Simulation summary

[DFT (r2SCAN)] MnFrSb [P4/nmm], neutral Vac(Mn) defect, 24-atom cell: mean outward shift of the defect site's first shell of neighbours = -0.072 Å, largest shift of a host atom = 0.171 Å
[DFT (r2SCAN)] NiPtFe2 [I4/mmm]: density of states within about 0.4 eV of the Fermi level = 0.592 states/eV per atom, spin polarisation near the Fermi level = -58.01 %, largest spin moment on one atom = 3.128 μB